Crystal & Symmetry & System & Functional & Remark & Result \\
\hline
HBr-adsorbed Si(100) (θ = 6.8 HBr/nm², clean starting surface: p(2×2), buckled dimers) & - & in-plane supercell area: 1.18 nm2 & HSE06//r2SCAN+rVV10 & a rebuilt layer, which a real surface needn't reach; r2SCAN+rVV10 missed its lab check on level shifts & E$_{VBM}$ − E$_{vac}$ for the upper half of the slab -6.24 eV; LUMO level of the upper half of the slab relative to vacuum -4.18 eV \\
c-In$_2$O$_3$ & - & Mg-vacancy pair ($\mathrm{Mg_{In}}$–$\mathrm{V_{O}}$), on In bonded to 6 O at 2.19 Å on average, magnetization 1 μB per cell at charge +2 and 0 μB per cell at charge +1, not the lowest-energy form at charge +1 & DD-r2SCAN & the host also self-traps holes; from an extrapolated curve; such barriers missed their lab check, and real ones can be far lower & E$_b$,p (classical, CC diagram, q = +1 before capture) 0.04 eV; E$_b$ (Marcus), hole capture, q = +1 0.06 eV \\
the reaction CH2NH* → CH2* + NH* on Al-terminated Ni2Al3(10-11) & - & - & rev-vdW-DF2 & not checked against measurements & ΔE$_{rxn}$ (species adsorbed separately) -0.81 eV \\
Al3Sc & Pm-3m & Os on Sc's site & optB86b-vdW on r2SCAN geometries & not checked against measurements & Os impurity formation energy, referenced to bulk Os and bulk Sc 2.40 eV \\
amorphous phase of In-Ga-Zn-O with 1:1:2 cation stoichiometry & - & Ga atom (bonded to 4 O; 3.48 Å from the defect) at interstitial H (charge -1; as H on metal; nearest metals Zn at 1.6 Å, Ga at 1.7 Å, Ga at 3.5 Å, In at 3.5 Å and In at 3.6 Å) & HSE06 on r2SCAN geometries & such values missed their lab check; a learned potential made the glass; usually not the lowest form at this charge & ⁷¹Ga QCC (C_Q) 20.3 MHz \\
[Cu(iPr-amd)]2/Zn(C$_2$H$_5$)$_2$ thermal ALD of Cu on Cu(111) & - & doses: 10 Pa for 2 s then 100 Pa for 10 s, with 5 s purges, iPr-amd: N,N'-diisopropylacetamidinate & a mean-field microkinetic model on optB88-vdW//rev-vdW-DF2 (worse than guessing on published processes) & this model missed its lab check; the precursor already loosens a ligand as it lands; the model has no sink for the precursor's carbon, so any that stays limits growth; unlimited, CVD-like growth from an endless supply of gas, with solid C favoured & net areal density of Cu atoms added per cycle at 400 °C 55000 atoms/nm² \\
hafnium zirconium oxide HfZrO$_4$ & Pc & Si-Si pair ($\mathrm{Si_{Hf}}$–$\mathrm{Si_{Hf}}$), polar orthorhombic phase, Hf and Zr in alternate (001) planes, charge -1, spin 1/2, about C1 symmetry, nucleus: Zr with 8 O at 2.15 to 2.62 Å, with the most spin & PBEsol on HSE06 geometries & not checked against measurements; this charge is never the stable one & C$_Q$(⁹¹Zr) 44.6 MHz \\
BN & F$\bar{4}$3m & S-vacancy pair ($\mathrm{S_{N}}$–$\mathrm{V_{B}}$), charge -2, atom: N with 3 B at 1.47 Å, 1.7 Å from the defect & PBEsol ΔSCF on r2SCAN geometries & such values missed their lab check & N 1s core-electron binding energy shift (ΔCEBE) relative to the pristine lattice -3.49 eV \\
otherwise H-covered 3C-SiC(001)-2×1 & - & reaction H2(g) + Cl* → H* + HCl(g) (exchange with a surface group; the two bonds swap partners) at a surface Si atom, a neighbouring Si bears H, 1.52 nm² cell & RPBE//r2SCAN+rVV10 & not checked against measurements & binding energy before reaction (negative if bound) 0.01 eV; reaction energy ΔE, separated reactants → separated products 0.52 eV; E(adsorbed products) − E(separated reactants), before desorption 0.59 eV; E$_{des}$ of the gaseous product -0.07 eV \\
substitutional V on the W site in amorphous Ru$_{46}$W$_{28}$N$_{26}$ & - & unweighted average over sites & r²SCAN & not checked against measurements; a learned potential made the glass; only 2 sites gave a value; sites were chosen for an easy hop of the host's atom & E$_{bind}$ to an adjacent W vacancy (> 0 for attraction) -0.03 eV; E$_m$ into a neighbouring V_W 0.72 eV; vacancy-hop activation energy relative to W self-diffusion (migration barrier difference minus binding energy) -0.54 eV \\
1L-Al$_2$Se$_3$ (α-In$_2$Se$_3$ type) & - & octahedral-metal form with centred middle anion (AbCaB), at the polar phase's lattice & GGA-PBEsol & not checked against measurements & energy relative to the polar phase 119.89 meV per 5-atom cell \\
interstitial oxygen near the SiO$_2$-on-Si$_{0.75}$Ge$_{0.25}$(001) interface, Si$_{0.75}$Ge$_{0.25}$ strained to Si & - & 1.0 Å into the Si0.75Ge0.25 from interface 2, bonded to 2 Si at charge 0 & HSE & one site in one model & net spin magnetic moment in charge state 0 0.00 Bohr magnetons; length of the shortest bond formed by the O atom, with Si, charge state 0 1.604 angstrom; IAO charge of the O atom, charge state 0 -0.92 e \\
amorphous Ga-Zn oxide (Ga:Zn = 1:2) & - & Zn atom (bonded to 4 O; 3.60 Å from the defect) at an O vacancy (charge +2; the missing O was bonded to 2 Ga and 1 Zn; nearest metals Zn at 2.8 Å, Ga at 2.9 Å, Ga at 3.0 Å, Zn at 3.0 Å and Ga at 3.3 Å) & r²SCAN & not checked against measurements; a learned potential made the glass; includes a lasting rearrangement of the glass; without the cell's charged background, about 0.2 eV higher per unit of positive charge; with the core hole its sign may differ & initial-state zinc 1s core-electron binding energy minus its mean value in the film without defects 0.77 eV; initial-state Zn 1s core-level binding energy shift relative to the same atom in the defect-free structure 0.34 eV \\
glassy Ga$_2$O$_3$ & - & O atom (neighbours Ga at 1.87 Å (which has 4 O), Ga at 1.91 Å (4 O), Ga at 1.92 Å (3 O); 3.22 Å from the defect) at an O vacancy (charge 0; the missing O was bonded to 3 Ga; nearest metals Ga at 1.4 Å, Ga at 1.7 Å, Ga at 2.5 Å, Ga at 3.3 Å and Ga at 3.4 Å) & HSE06 ΔSCF on r2SCAN geometries & not checked against measurements; a learned potential made the glass & core-electron binding energy shift ΔCEBE of O 1s from the O mean in the defect-free film 0.14 eV \\
GB diffusion of Cl in bcc W (along the Σ5(310)[001] STGB) & - & - & RPBE & the same calculation in r2SCAN missed its lab check & activation energy Q for diffusion parallel to [001], incl. any defect formation 1.25 eV; activation energy Q for diffusion parallel to [1$\bar{3}$0], incl. any defect formation 1.25 eV; minimum activation energy over directions, referenced to bulk diffusion -2.63 eV; activation energy of the triple product sδD_gb minus that of bulk diffusion (easiest direction) -4.49 eV \\
amorphous Ga-Zn oxide (Ga:Zn = 1:1) & - & Zn atom (neighbours O at 1.87, 1.89 and 2.02 Å; nearest metal Zn at 2.65 Å; 2.58 Å from the defect) at interstitial H (charge +1; as a hydroxyl; nearest metals Zn at 2.2 Å, Ga at 2.3 Å, Zn at 2.4 Å, Zn at 2.6 Å and Ga at 2.6 Å) & r²SCAN & not checked against measurements; a learned potential made the glass; without the cell's charged background, about 0.2 eV higher per unit of positive charge; with the core hole its sign may differ & initial-state zinc 1s core-electron binding energy minus its mean value in the film without defects 1.03 eV; initial-state Zn 1s core-level binding energy shift relative to the same atom in the defect-free structure 0.78 eV \\
Ti2AlC & P63/mmc & Sc on Al's site & RPBE on r2SCAN geometries & not checked against measurements & Sc impurity formation energy, referenced to bulk Sc and bulk Al 1.14 eV \\
the reaction MoCp2Cl2(g) + 5/4 (CH3)2NNH2(g) → Mo(s) + 7/4 CpH(g) + 5/4 CH3NCH2(g) + 5/4 HCN(g) + 2 HCl(g) & - & - & RPBE//rev-vdW-DF2 & this method missed its lab check, putting depositions too far uphill & E$_{elec}$(products) − E$_{elec}$(reactants) 2.07 eV; Δ$_r$G at 200 °C, p$_i$ = 1 bar for every gas -1.56 eV; Δ$_r$G at 300 °C, p$_i$ = 1 bar for every gas -2.21 eV; Δ$_r$G at 400 °C, p$_i$ = 1 bar for every gas -2.86 eV \\
amorphous phase of In-Ga-Zn-O with 5:1:6 cation stoichiometry & - & O atom (bonded to 2 In and 1 Ga; 3.50 Å from the defect) at interstitial H (charge +1; as a hydroxyl; nearest metals Ga at 2.6 Å, In at 2.7 Å, In at 2.8 Å, In at 2.9 Å and Zn at 3.3 Å) & LAK on r2SCAN geometries & such values missed their lab check; a learned potential made the glass & NQCC C_Q for ¹⁷O 3.61 MHz \\
single Ti adatom on the Ag(111) surface & - & non-reacted adsorption configuration & GGA-PBEsol & the same calculation in r2SCAN+rVV10 missed its lab check & adsorption energy relative to the isolated gas-phase atom (positive = exothermic) 3.09 eV \\
hydroxylated (111)-oriented MgO slab with 13.1 bridged OH groups per nm² & - & O atom (in C5H7O2, which has no bond to the surface; bonded to C; accepting 2 H bonds from O; one of 2 alike) of reacted acetylacetone (enol) (split into C5H7O2 (with no bond to the surface) and H (on O)), surface coverage 1.09 nm⁻² & HSE06 ΔSCF on r2SCAN+rVV10 geometries & not checked against measurements; other products may be lower & O 1s binding energy minus that of O bonded to C in gaseous acetylacetone -2.83 eV \\
α-Al$_2$O$_3$ & - & Hg-on-Al substitution ($\mathrm{Hg_{Al}}$), net magnetization 1 μB (q = 0), 0 μB (q = -1) & HSE & the carrier changes its orbital on the way; from an extrapolated curve; such barriers missed their lab check, and real ones can be far lower & E$_b$,p (classical, CC diagram, q = -1 before capture) 0.13 eV \\
gas-phase dissociative electron attachment e⁻ + CoEt(CO)4 → CoEt(CO)3⁻ (rearranged) + CO & - & - & ωB97M-V//ωB97X-D3(BJ) & not checked against measurements; the double hybrid and the other functionals disagree & thermochemical reaction threshold ΔE(0 K) -0.36 eV \\
cubic CdTe & - & As-P pair ($\mathrm{As_{Te}}$–$\mathrm{P_{Te}}$), charge +2, C1 symmetry, atom: the defect's P, with 1 As and 3 Cd as neighbours & r²SCAN & the defect has a further local mode, which wasn't calculated & on-site force constant along the stiffest axis (all other atoms fixed) 10.5 eV/Å²; second-largest eigenvalue of the single-atom Hessian (all other atoms frozen) 9.25 eV/Å²; on-site IFC (softest axis, other atoms fixed) 7.72 eV/Å² \\
SiHCl$_3$* → SiHCl$_2$* + Cl* on Co-precovered Co/Si-terminated CoSi(100) (20.5 Co/nm²) & - & periodic surface cell of 1.17 square nanometres & optB88-vdW//rev-vdW-DF2 & the same calculation in rev-vdW-DF2 missed its lab check on clean surfaces' barriers; it binds differently on the clean surface; further bonds break past the saddle & change in transition-state energy from the clean surface, with both energies relative to the gas 0.49 eV \\
Pd_4 on bare wz-ZnO(10$\bar{1}$0) & - & lowest-lying isomer found, unreacted with the support & r2SCAN+rVV10 & this method missed its lab check; this method wrongly makes the bulk metal magnetic & E/atom above the bulk metal 1.41 eV \\
single Nb atom on freestanding 1H-WSe$_2$ monolayer with two adjacent Se column vacancies (four Se atoms missing) & - & - & rev-vdW-DF2 on r2SCAN+rVV10 geometries & not checked against measurements; leaving the opening costs more & E$_b$ for penetration through the sheet, from the landing site 1.27 eV \\
second transition state in the aqueous cleavage of the Si-B bond of SiF3-BH3⁻ (a cluster model of boron-doped silicon) by HF2⁻ & - & 3 further explicit waters, etchant at 1 mol/L, associative path; at this point: H transfer & ωB97M-V/SMD//B3LYP-D4 & continuum solvation is poor at so high a charge & Wiberg bond order between the central Si and the leaving B 0.73; IAO charge on the central Si atom 1.80 e; leaving B atom charge (IAO) -0.75 e \\
Si$_2$Cl$_6$* → 2 SiCl$_3$* over Cl-covered, Si-terminated CoSi$_2$(111) at an Cl density of 8.1 nm⁻² & - & periodic surface cell of 1.12 square nanometres & harmonic transition-state theory on rev-vdW-DF2 & this method missed its lab check on clean surfaces' barriers; the barrier may be too high, as the path starts above the reactants' lowest state; the layer rearranges into a higher form than its reference, and a lower one may exist; only an estimate, as no saddle converged; may be too fast, as any rise to the separated fragments isn't counted; further bonds break past the saddle & log10 of the probability of reaction per impinging gas molecule at 300 °C, provided the layer does not block it -52.4 \\
tetragonal ZrO$_2$:Zn,W (P42/nmc, 3.12% Zn and 3.12% W relative to all cations) & - & zero stress, one Zr$_{30}$ZnWO$_{64}$ special quasirandom structure (SQS) & r²SCAN & the same calculation in r2SCAN+rVV10 missed its lab check & energy relative to the polar o-phase (Pca2_1) 11.7 meV per formula unit \\
rutile GeO$_2$:Ti (P42/mnm) with Ti_Ge on 2.08% of Ge sites, 7.5×10²⁰ cm⁻³ & - & neutral dopants on a regular lattice, r2SCAN cell of the dopant-free crystal, SOC off & TASK on r2SCAN geometries & not checked against measurements & computed VBM-referenced mean energy of the in-gap impurity band (IB) 3.13 eV; computed lower edge of the in-gap impurity band relative to the VBM 3.13 eV; computed E$_{top}$ − E$_{VBM}$ for the impurity band in the gap 3.14 eV; degree of filling of the impurity band in the forbidden gap 0.0 %; Ti site-projected character of the impurity band (IB) within the bandgap 87 %; weight on the first coordination shell of Ti of the impurity band (IB) within the bandgap 2 % \\
Sc in place of one Mo atom 0.6 Å below the Si-terminated Mo3Si(110) surface & - & - & rev-vdW-DF2 & this method missed its lab check on pure metals & substitution energy of Sc for Mo relative to bulk Sc and bulk Mo -1.37 eV; segregation energy relative to the equivalent site 4.1 Å below the surface (negative if this site is favored) -1.26 eV \\